Formula; Space group; Functional; Remark; Result
TmAlGe; Cmcm; r²SCAN; metallic, and in good metals electrons carry most of the heat; "K/G 1.45; speed of longitudinal sound waves 4.82 km s⁻¹; S-wave velocity VS 2.89 km s⁻¹; mean acoustic wave velocity 3.20 km s⁻¹; ΘD 354 K; minimal lattice thermal conductivity (k_min) 0.82 W/m-K"
Ca2Pt3In; R-3m; r²SCAN; -; ρ × λ (worst axis) 19.1 ×10⁻¹⁶ Ω m²
Tl5AmS4; No. 12; r2SCAN+rVV10; -; "absolute local spin moment on Am including SOC 5.64 μB; net spin magnetisation including spin-orbit coupling 5.84 μB per formula unit"
Ru2ZnP; No. 63; r²SCAN; -; "elastic stiffness C44 101 GPa; elastic stiffness C55 114 GPa; elastic stiffness C66 48.1 GPa"
Mg3AgAu6; No. 11; r²SCAN; -; average volume per atom 17 A^3/atom
Y3Ga2; No. 127; r²SCAN; -; formation energy from the elements -0.6 eV atom⁻¹
Sr6AgAu5; No. 65; r²SCAN; -; "C_abs/V of a small sphere in water (400–700 nm) 37 μm²/μm³; C_abs/V of a small sphere in water (700–1350 nm) 11 μm²/μm³"
V2Mn; No. 139; r²SCAN; -; calculated band gap 0.0 eV